DFT results

La2PdAu3Sn4 [P-4m2]; DFT (r2SCAN); L* 79; CIE 1976 a* coordinate 0.00; b* value 4; metric chroma C*ab 4
Zr4CSb2N [P-3m1]; DFT (r2SCAN); L* 76; CIE 1976 a* coordinate 4; b* value 2; metric chroma C*ab 5